Computed values

PW91 gives ZrMoS4 (space group P-6m2) (+0.8% uniaxial deformation along [0001]) (remark: doubtful) a density of electronic states g(E) within roughly 0.2 eV on either side of the Fermi level of 0.159 states/eV per atom.

GGA-PBE gives ZrPdSi2 (space group Pmn21) (+2% uniaxial deformation along [001]) a density of electronic states g(E) within roughly 0.2 eV on either side of the Fermi level of 0.286 states/eV per atom.

LDA predicts that InHgB2C2 (space group P-3m1) (on the lattice of LiHgB2C2) has a density of electronic states g(E) within roughly 0.2 eV on either side of the Fermi level of 0.251 states/eV per atom.

GGA-PBE predicts that HfIr2NiSi4 (space group Pm) has a density of electronic states g(E) within roughly 0.2 eV on either side of the Fermi level of 0.513 states/eV per atom.